| Formula | Symmetry | Theory | Remark | Result |
|---|---|---|---|---|
| Ba4YBi2TaO12 | P2/m | DFT-r2SCAN | - | signed distance to the hull of all other phases (positive above) 14 meV atom⁻¹ |
| Ba2Ni2Cu | P-3m1 | DFT-r2SCAN | - | signed distance to the hull of all other phases (positive above) 3 meV atom⁻¹; cohesive energy E_c 3.48 eV per atom |
| ordered Cd0.5Zn0.5Se0.5S0.5 | P3m1 | r2SCAN+rVV10 | - | signed distance to the hull of all other phases (positive above) 40 meV atom⁻¹ |
| KNa8V3O3S9 | Cc | DFT-PBEsol | - | signed distance to the hull of all other phases (positive above) 8 meV atom⁻¹ |
| Mg8Cu2AgIn3 | P4/mmm | DFT-r2SCAN | - | signed distance to the hull of all other phases (positive above) 42 meV atom⁻¹; Fermi-level density of states 0.34 per eV per atom |
| K8Sr4Hg4BiSb3As4 | Pm | r2SCAN+rVV10 | with spin-orbit coupling | signed distance to the hull of all other phases (positive above) 31 meV atom⁻¹ |
| Si16BC14N | P-42m | DFT-r2SCAN | - | signed distance to the hull of all other phases (positive above) 42 meV atom⁻¹ |
| Tl2HgS4 | I-42m | r2SCAN+rVV10 | - | signed distance to the hull of all other phases (positive above) 73 meV atom⁻¹ |
| TiAuAl | F-43m | DFT-r2SCAN | - | signed distance to the hull of all other phases (positive above) 42 meV atom⁻¹ |
| YBiO4 | C2/c | r2SCAN+rVV10 | with spin-orbit coupling | signed distance to the hull of all other phases (positive above) 43 meV atom⁻¹ |
| ZrNF | P21/m | DFT-r2SCAN | - | signed distance to the hull of all other phases (positive above) 22 meV atom⁻¹ |
| CaCdO2 | P4/mmm | DFT-r2SCAN | - | signed distance to the hull of all other phases (positive above) 2 meV atom⁻¹ |
| Zn2GaAl | R-3m | r2SCAN+rVV10 | - | signed distance to the hull of all other phases (positive above) 49 meV atom⁻¹; Fermi-level density of states 0.32 per eV per atom |
| ordered PbZr0.75Ti0.25O3 | Pm | DFT-HSE06 | with spin-orbit coupling | signed distance to the hull of all other phases (positive above) 51 meV atom⁻¹ |
| Fe3Ni2 | I4/mmm | DFT-r2SCAN | - | signed distance to the hull of all other phases (positive above) 16 meV atom⁻¹; cohesive energy E_c 4.73 eV per atom; Fermi-level density of states 0.68 per eV per atom |
| Cs3Al3OSe4S | P-1 | DFT-r2SCAN | - | signed distance to the hull of all other phases (positive above) 67 meV atom⁻¹ |
| Mg8Ti3TaCO7N4 | P3m1 | DFT-r2SCAN | - | signed distance to the hull of all other phases (positive above) 16 meV atom⁻¹; cohesive energy E_c 5.80 eV per atom |
| Ca2LuInTe4 | Cmmm | DFT-r2SCAN | with spin-orbit coupling | signed distance to the hull of all other phases (positive above) 31 meV atom⁻¹ |
| Tl2Ni2O7 | Fd-3m | r2SCAN+U | - | signed distance to the hull of all other phases (positive above) 66 meV atom⁻¹ |
| Fe3Co2Ir3 | P4/mmm | DFT-r2SCAN | - | signed distance to the hull of all other phases (positive above) 64 meV atom⁻¹; Fermi-level density of states 0.61 per eV per atom |
| MnCo2B4 | Immm | DFT-r2SCAN | - | signed distance to the hull of all other phases (positive above) 33 meV atom⁻¹; Fermi-level density of states 0.30 per eV per atom |
| CdZn2TeBr4 | I-4m2 | DFT-r2SCAN | - | signed distance to the hull of all other phases (positive above) 51 meV atom⁻¹ |
| Ru2ZrSn | Fm-3m | DFT-r2SCAN | - | signed distance to the hull of all other phases (positive above) -194 meV atom⁻¹; Fermi-level density of states 0.02 per eV per atom |
| Cs2Cd2InAlTe6 | C2/c | DFT-HSE06 | - | signed distance to the hull of all other phases (positive above) 4 meV atom⁻¹ |